Simulation summary

We ran PBE0-D3(BJ)//ωB97X-D3(BJ) on the reaction CoOBr(g) + e⁻ → CoO⁻(g) + Br(g) (remark: not checked against measurements; a ground state's spin is unsure) and found that its thermochemical onset at 0 K is 2.00 eV.
When the chromium–strontium neutral-atom pair in isolation (energetically lowest electronic state obtained) is calculated with scalar-relativistic r2SCAN, the ΔE from the lowest to the next-lowest electronic configuration found at R = 1.1 Å is 0.05 eV, the ΔE from the lowest to the next-lowest electronic configuration found at R = 1.2 Å is 0.14 eV, the ΔE from the lowest to the next-lowest electronic configuration found at R = 1.3 Å is 0.46 eV, the ΔE from the lowest to the next-lowest electronic configuration found at R = 1.4 Å is 0.65 eV, the ΔE from the lowest to the next-lowest electronic configuration found at R = 1.5 Å is 0.63 eV and the ΔE from the lowest to the next-lowest electronic configuration found at R = 1.6 Å is 0.26 eV.
When a free-standing (011) film of 8 cation layers cut from polar orthorhombic (Pca21) ZrO2 (polar axis c, with 1 × (O replaced by NH) on each face per 38 Å² cell, faces named by its polarization as cut) is calculated with r2SCAN on r2SCAN+rVV10 geometries (remark: not checked against measurements; the film left that phase as it relaxed, and what it became depends on the search; sensitive to the arrangement of H), the vacuum level offset ΔE_vac (positive polar face minus negative polar face) is 0.00 eV.
We ran B2GP-PLYP-D3(BJ)//ωB97X-D3(BJ) on gaseous WOCl4(OH2) (name: aquatetrachlorooxotungsten) (remark: not checked against measurements) and found that its IP_vert is 10.78 eV, its IE_ad is 9.88 eV, its vertical EA is 2.98 eV, its electron affinity E(optimized neutral) − E(optimized anion) is 3.31 eV and its vertical detachment energy of the anion is 3.56 eV.
We ran transition-state theory on optB88-vdW//r2SCAN+rVV10 (no better than guessing on published processes) on the initial uptake of RuO4 after the inhibitor pivalic acid (100 Pa; a full layer wherever it stays) on clean TiN(100) versus NH2/NH-terminated amorphous Si3N4 (4.3 and 4.3 nm⁻², respectively) (at 10 Pa precursor) (remark: r2SCAN+rVV10 missed its lab check on sticking probabilities; first steps on ideal surfaces, not a film's selectivity; one patch of a glass that a learned potential made; the slab has a lower form; this approach missed its lab check on selectivity; uptake on Si3N4 is rough; uptake on TiN(100) is rough) and found that its base-10 logarithm of the TiN(100)-to-Si3N4 uptake rate ratio at 250 °C is 2.3 and its base-10 logarithm of the TiN(100)-to-Si3N4 uptake rate ratio at 350 °C is 2.0.
We ran RPA@PBEsol//r2SCAN+rVV10 on the reaction HF(g) → HF(surface, split or whole) on rearranged OH-terminated amorphous SiO2 after adsorption of 5.5 HF/nm² (1.45 nm^2 surface supercell) (remark: not checked against measurements; a rebuilt layer, which a real surface needn't reach; one patch of a glass that a learned potential made) and found that its average reaction energy from zero to this coverage is -0.74 eV.
We ran transition-state theory on r2SCAN+rVV10 on the reaction Ru(EtCp)(dmpd) → C14H19Ru* + H* (by C-H scission; Ru(EtCp)(dmpd) = (2,4-dimethylpentadienyl)(ethylcyclopentadienyl)ruthenium) at a full inhibitor layer of 3-hexyne (bound by hexyne → C6H9* + ½ H2; 3.2 per nm²), less one molecule per cell, on clean Ru(0001) surface (surface cell area 1.57 nm², p = 10 Pa) (remark: not checked against measurements; an unconfirmed saddle; with estimated vibrations) and found that its Arrhenius activation energy at 250 °C, relative to the adsorbed state is 0.98 eV, its log10(A / s⁻¹) for the reaction from the adsorbed state at 250 °C is 14.0, its log10 of the rate constant from the adsorbed state in s⁻¹ at 250 °C is 4.5, its log10(k_−1/s⁻¹) for the reverse step at 250 °C is 8.2 and its log10 of the reactive sticking coefficient at 250 °C is -9.4.
When the reaction N2H4* → NH2NH* + H* on Rh(111) precovered with 7.9 NH per nm² (1.01 nm² cell) is calculated with harmonic transition-state theory on optB88-vdW//rev-vdW-DF2 (remark: the same calculation in rev-vdW-DF2 missed its lab check on clean surfaces' barriers; the layer rearranges into a higher form than its reference, and a lower one may exist), the log10 of the forward rate coefficient in s⁻¹ at 200 °C is 1.6, the log10 of the forward rate coefficient in s⁻¹ at 300 °C is 3.7, the log10 of the forward rate coefficient in s⁻¹ at 400 °C is 5.1, the log10(k_rev/s⁻¹) at 300 °C, per site at unit coverages is 10.4 and the log10(sr) at 300 °C, with sr the reactive sticking coefficient without blocking by the layer is -8.9.
When the reaction [C2H6N]* + HfCpCl3 → Cl* + [C2H6N]Hf(C5H5)Cl2 (HfCpCl3 = trichloro(cyclopentadienyl)hafnium) at a full inhibitor layer of bis(dimethylamino)dimethylsilane (bound by SiMe2(NMe2)2 → SiC4H12N* + C2H6N*; 1.3 per nm²) on clean W(110) surface (surface cell area 1.48 nm², p = 10 Pa) is calculated with transition-state theory on r2SCAN+rVV10 (remark: not checked against measurements; a higher saddle may lie on the way; from a constrained structure, not a true saddle; the top may be a constrained point on the way into the layer; with estimated vibrations), the log10(A / s⁻¹) for the reaction from the adsorbed state at 250 °C is 12.2 and the log10 of the rate constant from the adsorbed state in s⁻¹ at 250 °C is -6.2.
We ran ωB97M-V//ωB97X-D3(BJ) on gaseous Zn(NH2) (name: amidozinc) and found that its energy change of the cation on relaxation from the neutral geometry is -0.08 eV and its negative-ion energy change on relaxing from the neutral's geometry is -0.06 eV.
When the reaction SiH2(g) + H* → SiH3* (insertion in a surface bond) at a surface Ga atom on GaN(0001) with adsorbed H (H-covered to 0.75 monolayer, 1.05 nm² periodic surface cell) is calculated with ωB97M-V//r2SCAN+rVV10 (remark: not checked against measurements), the activation energy with respect to the adsorbed reactant is 0.46 eV and the reverse reaction barrier is 1.56 eV.
When polar orthorhombic (Pca21) HfO2 with Ce on 6.25% of the cation sites ((111) film, -1% epitaxial strain, one Hf30Ce2O64 SQS supercell) is calculated with r2SCAN+rVV10 (remark: not checked against measurements), the cell length a is 5.224 angstrom, the b lattice parameter is 5.032 angstrom and the c-axis lattice parameter is 5.061 angstrom.
We ran r2SCAN+rVV10//rev-vdW-DF2 on the reaction AlH(hfac)* → Al(hfac)* + H* on Ir(111) (hfac: hexafluoroacetylacetonate) (remark: the same calculation in rev-vdW-DF2 missed its lab check; a bond is so stretched that an adsorbate may be little more than its pieces; the barrier may be far too high, as the path may not begin at the reactant's lowest pose) and found that its forward activation barrier from the adsorbed reactant is 0.37 eV.
When an O atom (bonded to 3 Ga; 2.56 Å from the defect) at interstitial H (charge -1; as a hydroxyl; nearest metals Ga at 2.3 Å, Ga at 2.5 Å, In at 2.7 Å, Ga at 2.9 Å and In at 3.1 Å) in indium gallium oxide (amorphous, 1 In per 2 Ga) is calculated with HSE06 on r2SCAN geometries (remark: such values missed their lab check; a learned potential made the glass; metals trap two of the electrons, and in HSE06 such forms are almost never as stable as charge +1), the ¹⁷O quadrupole coupling C_Q (eQV_zz/h) is 4.77 MHz.
When Ru3 cluster on Cu(111) (minimum-energy configuration found, non-reacted with the surface) is calculated with RPBE (remark: the same calculation in r2SCAN+rVV10 missed its lab check), the per-atom dissociation energy of the supported cluster into isolated adatoms is 1.17 eV, the ΔE for detaching one adatom to infinite separation on the surface is 1.85 eV, the E_f/atom, referenced to the bulk metal is 2.07 eV and the E_bind per atom, free-atom reference (positive = stable) is 3.91 eV.
We ran B3LYP-D4/C-PCM on the fifth transition state in the aqueous cleavage of the Si-N bond of Si(NH2)2-NH in the ring Si(NH2)2NH(SiH2NH) (a cluster model of silicon nitride) by acid hydrolysis with H3O⁺ (3 further explicit waters, etchant at 1 mol/L, associative path; at this point: Si-N breaks) and found that its length of the Si–N bond to the leaving group is 2.406 angstrom and its modulus of the imaginary frequency ωi is 119 cm⁻¹.